Computed values

## amorphous Si$_3$N$_4$ with 4.3×10¹⁴ cm⁻² NH$_2$ and 4.3×10¹⁴ cm⁻² NH, reaction [C4H6O2]H* + RuO4 → [C4H6O2]ORuO2(OH)* at a full inhibitor layer of butanoic acid (bound by nPrCOOH + NH2* → C4H7O2* + NH3; 4.3 per nm²), 1.16 nm² cell
rev-vdW-DF2//r2SCAN+rVV10 results
remark: not checked against measurements; its edge-sharing tetrahedra may be unusually reactive; one patch of a glass that a learned potential made; the slab has a lower form
transition-state energy (relative to the separated reactants): 0.70 eV
activation barrier (from the adsorbed state): 1.15 eV
reaction energy (from the separated reactants to the adsorbed products): -0.98 eV

## near-surface F diffusion into the Si-terminated (112) slab of tetragonal MoSi$_2$, 1.2 F atoms/nm², from its most stable site up to 2.15 Å deep to that 2.15 to 4.3 Å deep
rev-vdW-DF2 + harmonic transition-state theory results
remark: not checked against measurements; a host atom moved far off its site
log10 of the rate constant in s⁻¹ (200 °C): -17.7
log10 of the rate constant in s⁻¹ (300 °C): -12.3
log10 of the rate constant in s⁻¹ (400 °C): -8.6

## single gas-phase pair of neutral Ni and Zn atoms, lowest electronic state found, spin-unrestricted
scalar-relativistic Hartree-Fock results
remark: unlike r2SCAN's
net number of unpaired spins (0.8 Å apart): 4
net number of unpaired spins (1.1 Å apart): 2
net number of unpaired spins (1.2 Å apart): 2
net number of unpaired spins (1.3 Å apart): 2
net number of unpaired spins (1.4 Å apart): 2
net number of unpaired spins (1.5 Å apart): 2

## wz-Al$_{0.83}$Sc$_{0.17}$N with a cation-site La concentration of 16.7%, stress-free, one quasi-random Al32Sc8La8N48 cell
HSE06 results
remark: the same calculation in r2SCAN+rVV10 missed its lab check
electromechanical coupling kt²: 10.5 %

## bare tetragonal SrTiO3(001), TiO2-ended, etch step CH3Cl(g) → CH3 (on 1 O) + Cl (on 1 Ti) (CH3Cl breaking its C-Cl bond), 1.21 nm² cell
transition-state theory on ωB97M-V//r2SCAN+rVV10 results
remark: not checked against measurements
log10 of the rate of crossing the barrier in s⁻¹ (from the gas at 1 Torr, per free site, 25 °C): -14.4
log10 of the rate of crossing the barrier in s⁻¹ (from the gas at 1 Torr, per free site, 250 °C): -7.7
log10 of the rate of crossing the barrier in s⁻¹ (from the gas at 1 Torr, per free site, 600 °C): -3.9
log10 of the rate constant of crossing the barrier in s⁻¹ (from the adsorbed state, 25 °C): -14.1
log10 of the rate constant of crossing the barrier in s⁻¹ (from the adsorbed state, 250 °C): -3.0
log10 of the rate constant of crossing the barrier in s⁻¹ (from the adsorbed state, 600 °C): 2.9

## dissociation of aqueous [Ge(HO$_2$)(OH)$_3$(H$_2$O)] into H⁺ and [Ge(HO$_2$)(OH)$_4$]⁻, ligand, in any protonation state: peroxide
PBE0-D3(BJ)/SMD//B3LYP-D4 with no outer waters and a literature proton hydration energy results
remark: the same calculation in ωB97M-V/SMD missed its lab check; the method's mean absolute error on like measurements is 4.1 log units
pKa at 25 °C: 4.8

## a vacancy of In beside a vacancy of Se in free-standing monolayer InSe
HSE06 results
remark: such values missed their lab check
transition level above valence band (+1/0): 1.09 eV
transition level below conduction band (+1/0): 1.18 eV
transition level relative to the vacuum level (+1/0): -5.34 eV
transition level above valence band (0/-1): 1.23 eV
transition level below conduction band (0/-1): 1.04 eV
transition level relative to the vacuum level (0/-1): -5.20 eV

## reaction MoBr(CO)$_2$(g) + e⁻ → MoBr(CO)(g) + CO⁺(g) + 2e⁻
B2GP-PLYP-D3(BJ)//ωB97X-D3(BJ) results
remark: not checked against measurements; a ground state's spin is unsure
thermochemical threshold energy at 0 K: 15.49 eV

## freestanding (001)-oriented film of θ-phase Al$_2$O$_3$ (C2/m, 8 cation layers thick), indexed on a 11.8 × 2.9 × 5.6 Å cell, bare
LDA on r2SCAN+rVV10 geometries results
remark: not checked against measurements
surface energy (mean of both faces): 2.18 J/m2
energy relative to the bulk α (corundum, R-3c) phase: 418.4 meV per cation
energy of the crystal that it was cut from relative to the bulk α (corundum, R-3c) phase: 127.8 meV per cation
magnitude of the difference between its faces' vacuum levels: 0.00 eV

## decomposition of surface-bound CH$_3$CH(CH$_3$)OH to surface-bound CH$_3$CH(CH$_3$)O and hydrogen adatom on Ni(111)
optB88-vdW//rev-vdW-DF2 results
remark: the same calculation in rev-vdW-DF2 missed its lab check
activation barrier from the adsorbed reactant: 0.89 eV
energy of the transition state relative to the gas-phase reactant: 0.09 eV

## the first transition state in the aqueous cleavage of the Si-O bond of Si(OH)3-OSiH3 (a cluster model of SiO2) by HO2⁻ (keeping its O-O bond), 3 further explicit waters, etchant at 1 mol/L, associative path; at this point: Si-O forms
ωB97M-V/SMD//B3LYP-D4 results
Si-O Wiberg bond order (bond to the leaving group): 0.62
intrinsic atomic orbital charge on the central Si: 1.87 e
intrinsic atomic orbital charge on the leaving O: -1.04 e
Si-O Wiberg bond order (forming bond): 0.25

## amorphous In-Zn oxide (In:Zn = 5:1), In atom (bonded to 5 O and 1 H; to 5 O without the defect; 2.10 Å from the defect) at interstitial H (charge -1; as H on metal; nearest metals In at 1.9 Å, In at 1.9 Å, In at 2.1 Å, In at 3.0 Å and In at 3.2 Å)
HSE06 on r2SCAN geometries results
remark: such values missed their lab check, which had only other elements; a learned potential made the glass; usually not the lowest form at this charge
quadrupole coupling C_Q of ¹¹⁵In: 191 MHz

## clean (110) facet of W, MoCl5 adsorbed on a full inhibitor layer of butylamine (bound by BuNH2 → C4H10N* + ½ H2; 6.1 per nm²), less one molecule per cell,, 1.48 nm² cell, gas at 10 Pa
transition-state theory on r2SCAN+rVV10 results
remark: not checked against measurements; it binds more strongly between the inhibitors; the adsorbed precursor is ionized, so this holds only at about one per cell; with estimated vibrations
log10 of the equilibrium fractional coverage by the intact molecule, ignoring reactions (400 °C): -0.3

## gas-phase DEA reaction C$_2$F$_5$CH$_2$OH + e⁻ → CF$_3$CFCH$_2$OH + F⁻, parent molecule: 2,2,3,3,3-pentafluoro-1-propanol
B2GP-PLYP-D3(BJ)//ωB97X-D3(BJ) results
remark: not checked against measurements
thermochemical threshold energy at 0 K: 1.59 eV

## amorphous-phase InGaZnO$_4$, O atom (bonded to 1 In, 2 Ga and 1 Zn; 3.25 Å from the defect) at an O vacancy holding one H (charge +1; as H on metal; the missing O was bonded to 2 In and 1 Zn; nearest metals In at 2.1 Å, In at 2.1 Å, Zn at 2.3 Å, Ga at 2.9 Å and Zn at 3.1 Å)
HSE06 on r2SCAN geometries results
remark: such values missed their lab check; a learned potential made the glass; the structure isn't a minimum in HSE06
quadrupole coupling C_Q of ¹⁷O: -2.64 MHz

## gaseous [La(NHMe)3]2
PBE0-D3(BJ) results
dipole moment: 0.01 D
HOMO energy: -5.46 eV
theoretical HOMO-LUMO gap: 4.78 eV
zero-point energy: 825.0 kJ/mol
standard entropy at 298 K: 770 J/(mol K)
harmonic wavenumber of the strongest infrared band: 450 cm-1

## amorphous mixed oxide of indium, gallium and zinc in the atomic proportions 1:2:1, O atom (bonded to 1 In, 1 Ga and 1 Zn; 2.76 Å from the defect) at an O vacancy holding two H (charge +2; as one H on metal and a hydroxyl; the missing O was bonded to 2 In, 1 Ga and 1 Zn; nearest metals Zn at 2.0 Å, Ga at 2.1 Å, In at 2.5 Å, In at 2.9 Å and Ga at 3.2 Å)
LAK on r2SCAN geometries results
remark: such values missed their lab check; a learned potential made the glass
quadrupole coupling C_Q of ¹⁷O: 3.99 MHz

## atomic H adsorbed on Ni/Si-terminated NiSi(111) precovered with 7.8 Si per nm², 1.16 nm² cell
rev-vdW-DF2 results
remark: this method missed its lab check on clean surfaces; the surface itself rearranges
formation energy (against H2(g)): -0.28 eV
change in adsorption energy from the clean surface (positive if weaker): 0.33 eV

## Σ31 (651)[-111] symmetric tilt grain boundary in fcc Al
r2SCAN results
shortest Al-Al distance: 2.57 Å

## ligand dissociation step on Al-terminated gamma-TiAl(110) (Al(N(CH$_3$)$_2$)F$_2$* → AlF$_2$* + N(CH$_3$)$_2$*)
r2SCAN+rVV10//rev-vdW-DF2 results
remark: the same calculation in rev-vdW-DF2 missed its lab check; the slab's lower magnetic state isn't used
activation barrier from the adsorbed reactant: 1.09 eV
energy of the transition state relative to the gas-phase reactant: -1.72 eV

## β-SiC, Ni-on-Si substitution, in its lowest form at each charge
HSE06 results
remark: not checked against measurements
change in formation energy at a hydrostatic volume change of -1.5% (charge +1, Fermi level at the valence band top): 13 meV
change in formation energy at a hydrostatic volume change of +1.5% (charge +1, Fermi level at the valence band top): -15 meV
change in formation energy at -2% biaxial strain in the (001) plane in the most favourable orientation (charge +1, Fermi level at the valence band top): -95 meV
change in formation energy at +2% biaxial strain in the (001) plane in the most favourable orientation (charge +1, Fermi level at the valence band top): 26 meV
change in formation energy at -1% strain under uniaxial stress along [110] in the most favourable orientation (charge +1, Fermi level at the valence band top): 30 meV

## a-HfO$_2$ (6.7 OH/nm²), reaction [C2H3O2]* + Hf(OtBu)4 → OtBu* + [C2H3O2]Hf(OtBu)3* (Hf(OtBu)4 = tetrakis(tert-butoxo)hafnium) at a full inhibitor layer of acetic acid (bound by AcOH + OH* → C2H3O2* + H2O; 6.7 per nm²), 1.19 nm² cell
ωB97M-V//r2SCAN+rVV10 results
remark: not checked against measurements; crowded by its periodic images; from a constrained structure, not a true saddle; one patch of a glass that a learned potential made; other bonds change too
activation barrier (from the adsorbed state): 2.09 eV

## TaN in #225, cleavage along the (100) plane, cut between atomic planes 2.20 Å apart, with Ta and N outermost on both sides, reconstructed in a cell of 4.40 × 4.40 Å
PBEsol on rescaled r2SCAN geometries results
remark: not checked against measurements; may be of another magnetic state; in r2SCAN the structure is unstable, or nearly so, even before it's strained; may depend on the slab's thickness
relaxed work of separation (both faces together, for the lowest structure found in r2SCAN): 2.38 J/m²

## adatom of fluorine on the CoSi$_2$(111) surface terminated by silicon atoms, 2.0 F atoms/nm², most stable site
RPBE on rescaled rev-vdW-DF2 geometries results
remark: the same calculation in rev-vdW-DF2 missed its lab check on pure metals; the thin clean slab is slightly more stable with its upper planes slid
adsorption energy (F taken from gaseous HF minus ½ H2, negative if exothermic): -1.00 eV

## vapor-phase elimination of atomic O from HSO$_2$ to give S(O)H
r2SCAN-D4//ωB97X-D3(BJ) results
remark: not checked against measurements
bond dissociation energy at 0 K: 4.02 eV

## AgMgY in #189, r2SCAN structure
PBEsol results
ballistic conductance per area (across the (0001) plane): 0.609 ×10¹⁵ S/m²
ballistic conductance per area (across the (10-10) plane): 0.324 ×10¹⁵ S/m²
ballistic conductance per area (across the (11-20) plane): 0.327 ×10¹⁵ S/m²
ballistic conductance per area (across the (10-11) plane): 0.586 ×10¹⁵ S/m²

## SiH2Cl adsorbed on Si/Ti-terminated C54-TiSi2(131) (axes a < b < c)
rev-vdW-DF2 results
remark: this method missed its lab check
formation energy (against SiH4(g), HCl(g) and H2(g)): -2.37 eV

## amorphous ternary oxide containing gallium and zinc in a mole ratio of 2 to 1, O atom (bonded to 3 Ga; 2.88 Å from the defect) at an O vacancy holding two H (charge 0; as two H on metals; the missing O was bonded to 3 Ga; nearest metals Ga at 1.9 Å, Ga at 2.0 Å, Ga at 2.4 Å, Ga at 3.3 Å and Ga at 3.4 Å)
r2SCAN results
remark: such values missed their lab check; a learned potential made the glass
quadrupole coupling C_Q of ¹⁷O: 6.25 MHz
field-gradient asymmetry η: 0.34

## amorphous SiO$_2$ with a surface OH density of 4.1 nm⁻², band of the bend of OH bonded to Si (one mode per cell) at the reacting site after the step O-H* + SiMe3Cl → O-SiMe2Cl* + CH4, 1.5 nm² cell
rev-vdW-DF2 results
remark: not checked against measurements; one small patch, and a learned potential made the glass; the product may have lower forms
infrared intensity (per cell, field normal to the surface): 10 km/mol

## iodine adatom layer on the silicon-terminated NbSi$_2$(10-12) surface, 1.53 nm² cell
rev-vdW-DF2 results
remark: not checked against measurements; the surface itself rearranges; at best metastable in rev-vdW-DF2
mean formation energy per adsorbate (8.5 per nm², against I2(g)): -1.07 eV

## Mo(110) with half a monolayer of O adsorbed at three-fold hollows in a (2×1) pattern, N atom (bonded to 3 Si) of intact adsorbed trisilylamine, coverage 0.89 per nm²
r2SCAN+rVV10 results
remark: at best metastable, as a reacted form is lower
shortest bond length N-Si: 1.72 Å
longest bond length N-Si: 1.75 Å
height above the adsorbate-free surface's top heavy atom: 2.5 Å

## aqueous SiH(NH$_2$)$_2$-NHSiH$_3$ + H$_3$O⁺ reaction (acid hydrolysis of the Si–N bond, cluster model of hydrogen-rich nitride or polysilazane), 3 further explicit waters, etchant at 1 mol/L, associative path
ωB97M-V/SMD//B3LYP-D4 results
remark: this method missed its lab check; in ωB97M-V/SMD it lies below a neighboring minimum, so is no barrier from that side
Gibbs energy of the second transition state relative to the separated reactants (H transfer, 25 °C): -17.3 kJ/mol
Gibbs energy of the third transition state relative to the separated reactants (2 H transfers, 25 °C): -7.8 kJ/mol